Ag₂ZnSiS₄ (010) (Pc) with a SnSe₂ (0001) (P3̄m1) overlayer; r2SCAN+rVV10 with HSE06 band edges; E_v(SnSe₂) - E_v(Ag₂ZnSiS₄): -0.0376 eV; E_c(SnSe₂) - E_c(Ag₂ZnSiS₄): -1.75 eV
CdF₂ (111) (Fm3̄m) with a Hf (0001) (P6₃/mmc) overlayer; r2SCAN+rVV10 (remark: this method failed a lab check: work of separation); interfacial work of separation: 3.06 J/m²
PdP₂O₆ (010) (Pmna) with an AgBr (100) (Fm3̄m) overlayer; r2SCAN+rVV10; closest atomic contact across the interface: 2.31 angstrom
IrO₂ (101) (P4₂/mnm) on a Bi₂TeO₆ (110) (Cmce) substrate; r2SCAN+rVV10 with HSE06 band edges (remark: this method failed a lab check: a barrier's change between two metals on one substrate); electron Schottky barrier: 0.477 eV; hole Schottky barrier: 2.49 eV